PBEsol+D3(BJ) run on CdSnP2 (cadmium tin diphosphide) (space group R3m, no. 160) (remark: doubtful: it includes the strain energy of another functional's geometry) finished: formation energy = 0.06 eV/atom; vs observed: CdSnP2 (I-42d): formation enthalpy = -89.8 kJ/mol
PBEsol run on NaLiTaNbO6 (space group R3, no. 146) finished: hole mass (harmonic mean over directions) = 2.858 m_e
PBEsol run on C2Si3 (space group Cm, no. 8) finished: volume = 11.7 Å³/atom
r2SCAN+rVV10 run on SnSiS4 (space group P-4m2, no. 115), Vac_{S}^{×} (next to 2 Sn), vs. pure elements, 24 atoms/cell finished: formation energy = 1.14 eV
PBEsol run on wurtzite aluminium arsenide (space group P6_3mc, no. 186), Ge_{Al}, x_Ge = 5.56% (remark: doubtful) finished: net spin moment of the cell = 0.197 μB, largest spin moment on one atom = 0.016 μB
PBE run on CsCl-type VMn(110), 4.0-Å-thick slab (remark: doubtful: it includes the strain energy of another functional's geometry) finished: surface energy = 3.21 J/m2
PBE run on GeSi2 (space group P3m1) finished: computed widest gap near the Fermi level = 0.446 eV, computed gap between filled and empty levels = 0.446 eV
PBE+D3(BJ) run on W3MoS6Se2 (space group Cm, no. 8), isolated sheet, thickness 1 layer finished: hole mass (harmonic mean over directions) = 0.478 m_e
HSE06 run on AgInI4 (space group P2/m), sheet, 1 layer finished: ionization energy = 6.30 eV
PBE run on InGa3Al2N6 (space group P3m1, no. 156), Vac_{Ga}^{×} (site 2 of 3), 36-atom host supercell finished: net spin moment of the cell = 3.005 μB, largest spin moment on one atom = 0.496 μB
r2SCAN run on TaNb2Ge6 (space group C222, no. 21) finished: formation energy = -0.29 eV/atom
rev-vdW-DF2 run on SiMoN2H4 (space group Amm2, no. 38) finished: computed smallest direct gap = 1.738 eV